{"formula": "abstraction InCl₃(g) + GeH₃(g) → InCl₂(g) + GeH₃Cl(g)", "xc": "ωB97M-V//ωB97X-D3(BJ)", "remark": "this method missed its lab check on activation energies", "enthalpy barrier at 298 K with respect to the free reactants on the doublet potential energy surface [kJ/mol]": -4.1}
{"formula": "the gas-phase ligand exchange Al(CH3)2Cl + SiF4 → Al(CH3)ClF + SiF3CH3", "xc": "PBE0-D3(BJ)//ωB97X-D3(BJ)", "remark": "not checked against measurements", "activation enthalpy ΔH‡ at 298 K for the singlet pathway from isolated reactants [kJ/mol]": 35.4}